Calculated properties

Task: estimate the PBE+D3(BJ) result for a sheet of In4Se3S (space group Pm) (1 layer) (remark: doubtful).
Answer: electron affinity 4.36 eV

Q: What does r²SCAN+rVV10 give for the NbVO₄(1 0 0) surface (space group Imm2) (4.0 Å thick film)?
A: The electron affinity is 3.78 eV.

Q: What does HSE06@PBE give for the AlInSb₂(112̄0) surface (space group P3m1) (11.2 Å thick film)?
A: The electron affinity is 3.71 eV.

Task: estimate the PBE+D3 result for an atomically thin sheet of BiSbS₃ (space group C2/m) (2L).
Answer: electron affinity 4.82 eV

Q: What does PBE0@PBE give for the (110) surface of ZrGeTe4 (space group Cmc21) (3.9 Å film)?
A: The electron affinity is 3.01 eV.

Q: What does DFT-PBEsol give for the (100) surface of Cs2S3 (space group Cmc21) (15.1 Å film)?
A: The electron affinity is 2.87 eV.

Task: estimate the DFT-PBE result for an atomically thin sheet of MoTe₂.
Answer: electron affinity 3.81 eV

Task: estimate the PBEsol+D3(BJ) result for an atomically thin sheet of Bi₂SSeTe (space group R3m) (2L) (remark: doubtful).
Answer: electron affinity 4.52 eV

Task: estimate the rVV10 result for a sheet of BN (space group P-6m2) (2 layers) (remark: doubtful).
Answer: electron affinity 1.42 eV
Experiment gives BN (cubic, F-43m) an electron affinity of -0.3 eV.

Task: estimate the HSE06@PBE result for an atomically thin sheet of 3R-MoS₂ (space group R3m) (4L) (remark: doubtful: the step to a band edge, which was taken from another method's bands, may not hold here).
Answer: electron affinity 3.84 eV
As measured, MoS2 (P63/mmc) has an electron affinity of 4 eV.

Q: What does LAK give for the w-InN(112̄0) surface (9.0 Å thick film)?
A: The electron affinity is 4.91 eV.
Measurements on InN (P63mc) find an electron affinity of 5.8 eV.

Task: estimate the DFT-PBEsol result for the GaAlO₃(0001) surface (space group R3̄) (17.7 Å thick film).
Answer: electron affinity 2.88 eV

Task: estimate the PBE+D3 result for the rhombohedral perovskite AlLaO₃(112̄0) surface (8.0 Å thick film).
Answer: electron affinity 2.27 eV

Q: What does vdW-DF give for the zinc-blende AlAs(1 1 0) surface (8.0 Å thick film)?
A: The electron affinity is 3.87 eV.
Measurements on AlAs (zincblende, F-43m) find an electron affinity of 3.5 eV (298 K).

Task: estimate the DFT-r2SCAN result for a (111)-oriented film of Ag₂O (slab thickness of about 11 Å).
Answer: electron affinity 4.47 eV

Task: estimate the DFT-HSE06 result for the AlInAsSb(112̄0) surface (space group P3m1) (13.0 Å thick film).
Answer: electron affinity 3.85 eV

Task: estimate the HSEsol result for the AlGaInAs₃(112̄0) surface (space group P3m1) (8.2 Å thick film).
Answer: electron affinity 3.89 eV

Task: estimate the DFT-PBEsol result for the (11-20) surface of Ga4AlSb5 (space group R3m) (8.7 Å film).
Answer: electron affinity 4.04 eV

Task: estimate the DFT-PBEsol result for the CdPbS₂(1 0 0) surface (space group Pmn2₁) (7.7 Å thick film).
Answer: electron affinity 3.69 eV

Q: What does LDA+U give for the beta-V₂Zn₂O₇(1 1 0) surface (10.1 Å thick film)?
A: The electron affinity is 5.17 eV.

Task: estimate the HSE06@PBE result for the (100) surface of GaAlAs2 (space group Pmn21) (6.0 Å film).
Answer: electron affinity 4.66 eV

Q: What does WC give for the (10-11) surface of Sc2O3 (space group R-3c) (8.9 Å film)?
A: The electron affinity is 1.98 eV.

Q: What does rSCAN give for an atomically thin sheet of ZrSSe (space group P3m1) (4L) (remark: doubtful)?
A: The electron affinity is 5.49 eV.

Q: What does LAK give for the AlInN₂(1 0 0) surface (space group Pna2₁) (14.4 Å thick film)?
A: The electron affinity is 4.06 eV.

Q: What does DFT-PBEsol give for the ScInO₃(0 0 1) surface (space group C2/m) (13.1 Å thick film)?
A: The electron affinity is 3.75 eV.

Q: What does PBE+D4 give for an atomically thin sheet of BiSbTe₃ (space group P2/m) (thickness 1 layer)?
A: The electron affinity is 3.54 eV.

Task: estimate the r²SCAN+D3(BJ) result for an atomically thin sheet of Sn₃Se₂S₂O₂.
Answer: electron affinity 4.59 eV

Task: estimate the rev-vdW-DF2 result for an atomically thin sheet of orthorhombic TlI (4L).
Answer: electron affinity 3.16 eV
Experiment gives TlI (Cmcm) an electron affinity of 3 eV (p-type).

Q: What does HSE06@PBE give for the wurtzite GaP(101̄0) surface (space group P6₃mc) (6.7 Å thick film)?
A: The electron affinity is 3.48 eV.
Experimentally, GaP (cubic, F-43m) has an electron affinity of 4 eV.

Task: estimate the DFT-PBE result for an atomically thin sheet of GeSe.
Answer: electron affinity 3.25 eV

Q: What does PBE+D3(BJ) give for the Al₂PAs(112̄0) surface (space group R3m) (11.9 Å thick film)?
A: The electron affinity is 4.46 eV.

Task: estimate the HSE06@PBE result for the MoCaO₄(0 0 1) surface (space group I4₁/a) (13.8 Å thick film).
Answer: electron affinity 3.29 eV